Simulation summary

1. BeH₂ (beryllium hydride) (I4̄2d, #122), temperature: 300, mass of: Be, mass: 36.0: Boltzmann equation in r²SCAN, with Be's mass set to 36 off-diagonal share of the phonon thermal conductivity at 300 K from r2SCAN Boltzmann transport with one atomic species assigned a different mass 2 %, 4-phonon to total scattering rate ratio τ_4ph⁻¹/τ_tot⁻¹ for heat-carrying modes with one element's mass rescaled (phonon BTE, r2SCAN, 300 K) 25 %, phonon MFP at 50% κ_L accumulation at 300 K from the r2SCAN BTE with the atomic mass of one element modified 23.5 nm, r2SCAN phonon thermal conductivity in the a direction at 300 K from Boltzmann transport theory with one element's mass artificially altered 18.73 W/m-K, r2SCAN lattice thermal conductivity κ_lat in the b direction at 300 K from the Boltzmann transport equation with one element's mass altered 18.73 W/m-K, lattice thermal conductivity along the c axis at 300 K (BTE, r2SCAN, one element's mass modified) 17.77 W/m-K
2. Rb₂PoO₃ (P2₁/c, #14), temperature: 300, mass of: Rb, mass: 23.0: Boltzmann equation in r²SCAN, with Rb's mass set to 23 off-diagonal share of the phonon thermal conductivity at 300 K from r2SCAN Boltzmann transport with one atomic species assigned a different mass 24 %, 4-phonon to total scattering rate ratio τ_4ph⁻¹/τ_tot⁻¹ for heat-carrying modes with one element's mass rescaled (phonon BTE, r2SCAN, 300 K) 12 %, phonon MFP at 50% κ_L accumulation at 300 K from the r2SCAN BTE with the atomic mass of one element modified 19.1 nm, r2SCAN phonon thermal conductivity in the a direction at 300 K from Boltzmann transport theory with one element's mass artificially altered 0.96 W/m-K, r2SCAN lattice thermal conductivity κ_lat in the b direction at 300 K from the Boltzmann transport equation with one element's mass altered 1.20 W/m-K, lattice thermal conductivity along the c axis at 300 K (BTE, r2SCAN, one element's mass modified) 1.18 W/m-K
3. La2GaAlO6 (R-3), temperature: 300, grain: 20, mass of: Ga, mass: 27.0: Boltzmann equation in r²SCAN, with Ga's mass set to 27 off-diagonal share of the phonon thermal conductivity at 300 K from r2SCAN Boltzmann transport with one atomic species assigned a different mass 12 %, 4-phonon to total scattering rate ratio τ_4ph⁻¹/τ_tot⁻¹ for heat-carrying modes with one element's mass rescaled (phonon BTE, r2SCAN, 300 K) 14 %, phonon MFP at 50% κ_L accumulation at 300 K from the r2SCAN BTE with the atomic mass of one element modified 2.8 nm, mean phonon thermal conductivity κ_ph for 20 nm grains at 300 K from the Boltzmann transport equation with r2SCAN force constants and an altered mass for one atomic species 4.16 W/m-K
4. delafossite CuRhO2 (R-3m), temperature: 300, mass of: Cu, mass: 7.0: Boltzmann equation in r²SCAN, with Cu's mass set to 7 off-diagonal share of the phonon thermal conductivity at 300 K from r2SCAN Boltzmann transport with one atomic species assigned a different mass 0.0 %, 4-phonon to total scattering rate ratio τ_4ph⁻¹/τ_tot⁻¹ for heat-carrying modes with one element's mass rescaled (phonon BTE, r2SCAN, 300 K) 12 %, phonon MFP at 50% κ_L accumulation at 300 K from the r2SCAN BTE with the atomic mass of one element modified 282.8 nm
5. BiTaO₄ (bismuth tantalate) (Pnna, #52), temperature: 300, mass of: Bi, mass: 138.9: Boltzmann equation in r²SCAN, with Bi's mass set to 138.9 off-diagonal share of the phonon thermal conductivity at 300 K from r2SCAN Boltzmann transport with one atomic species assigned a different mass 18 %, 4-phonon to total scattering rate ratio τ_4ph⁻¹/τ_tot⁻¹ for heat-carrying modes with one element's mass rescaled (phonon BTE, r2SCAN, 300 K) 9 %, phonon MFP at 50% κ_L accumulation at 300 K from the r2SCAN BTE with the atomic mass of one element modified 7.6 nm
6. SnSeS (P3̄m1, #164), temperature: 300, mass of: Se, mass: 32.1: Boltzmann equation in r²SCAN+rVV10, with Se's mass set to 32.1 off-diagonal share of the phonon thermal conductivity at 300 K from r2SCAN Boltzmann transport with one atomic species assigned a different mass 1 %, 4-phonon to total scattering rate ratio τ_4ph⁻¹/τ_tot⁻¹ for heat-carrying modes with one element's mass rescaled (phonon BTE, r2SCAN, 300 K) 4 %, phonon MFP at 50% κ_L accumulation at 300 K from the r2SCAN BTE with the atomic mass of one element modified 55.2 nm
7. NaCdSb (F4̄3m, #216), temperature: 300, mass of: Na, mass: 6.9: Boltzmann equation in r²SCAN, with Na's mass set to 6.9 off-diagonal share of the phonon thermal conductivity at 300 K from r2SCAN Boltzmann transport with one atomic species assigned a different mass 2 %, 4-phonon to total scattering rate ratio τ_4ph⁻¹/τ_tot⁻¹ for heat-carrying modes with one element's mass rescaled (phonon BTE, r2SCAN, 300 K) 11 %, phonon MFP at 50% κ_L accumulation at 300 K from the r2SCAN BTE with the atomic mass of one element modified 30.6 nm
8. SmOI (samarium oxyiodide) (P4/nmm, #129), temperature: 300, mass of: I, mass: 210.0: Boltzmann equation in r²SCAN+rVV10, with I's mass set to 210 off-diagonal share of the phonon thermal conductivity at 300 K from r2SCAN Boltzmann transport with one atomic species assigned a different mass 1 %, 4-phonon to total scattering rate ratio τ_4ph⁻¹/τ_tot⁻¹ for heat-carrying modes with one element's mass rescaled (phonon BTE, r2SCAN, 300 K) 8 %, phonon MFP at 50% κ_L accumulation at 300 K from the r2SCAN BTE with the atomic mass of one element modified 19.4 nm
9. Sm2VO4(PO4) (C2/m), temperature: 300, mass of: V, mass: 181.0: Boltzmann equation in r²SCAN, with V's mass set to 181 off-diagonal share of the phonon thermal conductivity at 300 K from r2SCAN Boltzmann transport with one atomic species assigned a different mass 4 %, 4-phonon to total scattering rate ratio τ_4ph⁻¹/τ_tot⁻¹ for heat-carrying modes with one element's mass rescaled (phonon BTE, r2SCAN, 300 K) 6 %, phonon MFP at 50% κ_L accumulation at 300 K from the r2SCAN BTE with the atomic mass of one element modified 46.2 nm, r2SCAN phonon thermal conductivity in the a direction at 300 K from Boltzmann transport theory with one element's mass artificially altered 6.67 W/m-K, r2SCAN lattice thermal conductivity κ_lat in the b direction at 300 K from the Boltzmann transport equation with one element's mass altered 5.52 W/m-K, lattice thermal conductivity along the c axis at 300 K (BTE, r2SCAN, one element's mass modified) 7.69 W/m-K